First-principles data

InSc5N6 (space group #47), neutral Sc vacancy (site 2 of 3), supercell of 48 atoms by r²SCAN (remark: doubtful: the moment doesn't fit the electron count, so bands are partly filled on this k-mesh) → cell spin magnetic moment 2.342 Bohr magnetons, maximum local spin moment 0.291 Bohr magnetons
rock salt InSe, substitutional Gd impurity at the In site, 1-in-16 replacement by HSE → cell spin magnetic moment 7.412 Bohr magnetons, maximum local spin moment 6.895 Bohr magnetons
Al5AsSb4 (space group #82), neutral H interstitial, supercell of 40 atoms by r²SCAN+D4 → cell spin magnetic moment 1 Bohr magnetons, maximum local spin moment 0.213 Bohr magnetons
TlCdCrCl6 (space group P312), neutral Cl vacancy, 27-atom cell by r²SCAN+rVV10 → cell spin magnetic moment 10 Bohr magnetons, maximum local spin moment 3.545 Bohr magnetons
YSc4AlN6 (space group Pm), neutral Sc vacancy (site 2 of 4), 24-atom cell by AM05 (remark: doubtful: the moment doesn't fit the electron count, so bands are partly filled on this k-mesh) → cell spin magnetic moment 0.633 Bohr magnetons, maximum local spin moment 0.162 Bohr magnetons
In2Ba2O5 (space group #15), neutral Ba vacancy (site 2 of 2), supercell of 36 atoms by r²SCAN+D3(BJ) (remark: doubtful: the moment doesn't fit the electron count, so bands are partly filled on this k-mesh) → cell spin magnetic moment 1.875 Bohr magnetons, maximum local spin moment 0.854 Bohr magnetons
Al2RuTi (space group #216), neutral Ru antisite on the Al site (next to 4 Al and 4 Ru), supercell of 32 atoms by LDA+SOC (remark: doubtful: the moment doesn't fit the electron count, so bands are partly filled on this k-mesh) → cell spin magnetic moment 3.368 Bohr magnetons, maximum local spin moment 0.916 Bohr magnetons, largest orbital moment magnitude on any atom 0.130 Bohr magnetons
Ca2Na2C3O9 (space group #38), substitutional Cl impurity at the O site (site 3 of 4), 5.56% Cl-doped by r²SCAN+D3(BJ) → cell spin magnetic moment 1 Bohr magnetons, maximum local spin moment 0.218 Bohr magnetons